Li2BrI [I-42d], (110) surface, 8.6 Å film; HSEsol; IP 7.43 eV
Sr2MgBi2 [No. 36], (100) surface plane, 9.7 Å thick film; PBEsol; IP 3.70 eV
HgZn2SSe2 [No. 8], (010) surface plane, 4.0 Å thick film; SCAN+rVV10; IP 5.98 eV
In6Ga2TeSe7, nanosheet; r²SCAN+D3(BJ) (remark: doubtful); IP 6.04 eV
Fr3OI [No. 194], (10-10) surface plane, 14.1 Å thick film; HSE06; IP 3.91 eV
WSTe [R3m], sheet, 4 layers; r²SCAN+D3(BJ) (remark: doubtful); IP 3.52 eV
FrPbCO3F [No. 187], (11-20) surface plane, 13.5 Å thick film; LDA; IP 5.67 eV
lanthanum vanadate [No. 88], (001) surface plane, 8.9 Å thick film; HSE06; IP 7.81 eV